First-principles data

Crystal & Symmetry & Theory & Colour CIELAB (L*) & Colour CIELAB (a*) & Colour CIELAB (b*) & Colour CIELAB (C*) \\
\hline
CaLaY₂ & No. 166 & DFT-r2SCAN & 83 & 1 & -1 & 2 \\
YNi₇O₁₂ & No. 204 & r2SCAN+U & 57 & 6 & -4 & 7 \\
Y₂Cu₂Au & No. 127 & DFT-r2SCAN & 79 & 0.00 & 21 & 21 \\
La3Pt2ZnIn3 & P-62m & DFT-r2SCAN & 79 & 1 & 7 & 7 \\